Formula; Space group; Method; Remark; Result
trigonal ClOPtS₂Tm; #164; HSE06 hybrid DFT; 4f levels left out; computed VBM–CBM gap 0.7 eV
tetragonal rubidium silver selenide RbAgSe; #129; r2SCAN meta-GGA; -; "ρ 5.33 g/cc; cohesion energy 2.83 eV/atom"